Calculated properties

Crystal	Symmetry	System	Method	Remark	Result
L21 Pd2HfSn	-	-	DFT (r2SCAN)	-	magnetization M 0.0 μ_B/atom
V4GaC3	P63/mmc	neutral Ga vacancy, Ga-rich	DFT-PBEsol	-	formation energy E_f 2.2 eV
Cu2Hg2SF6	Fd-3m	-	DFT (r2SCAN)	the magnetic order is undecided	site magnetic moment (max.) 0.77 μ_B; μ_0M_s 0.15 T; magnitude of the spin polarisation of the Fermi-level density of states 100 %; energy of the lowest non-ferromagnetic order relative to the ferromagnetic state 6 meV per magnetic atom
Ca7HgHf12O32	Cm	-	DFT (r2SCAN)	-	E_form -3.5 eV/atom
MgTiN2	I4_1/amd	-	hybrid DFT (HSE06)	-	calculated bandgap energy 0.8 eV
Bi4Si5O14(AsO4)	Pm	-	hybrid DFT (HSE06)	-	cell volume per atom 14 Å^3/atom
InSiSe3	P-31m	-	r2SCAN+rVV10	-	rigidity modulus 19 GPa; E-modulus 47 GPa
TlSbTe2	R-3m	(0001) surface plane	r2SCAN+rVV10	about 0.7 eV more on a face of like energy	CBM depth below vacuum (semi-local functional) 3.49 eV; semilocal ionization energy 3.69 eV
Pd3Pb2P	Cmc2_1	-	DFT (r2SCAN)	-	cell volume per atom 19 Å^3/atom
Sc3GaO6	R-3	-	the study of doping limits (r2SCAN, against HSE06's band edges)	-	p-type pinning energy relative to the VBM 0.97 eV
Hf3ZrN	Cm	(111) surface plane	DFT (r2SCAN)	-	surface energy per unit area 2.1 J m⁻²
Lu5Te7	C2/m	-	DFT (r2SCAN)	-	density ρ 8.02 g/cm3; E_compound − E_competing phases 66 meV per atom; cohesion energy 4.59 eV/atom; N(E_F) 0.25 per eV per atom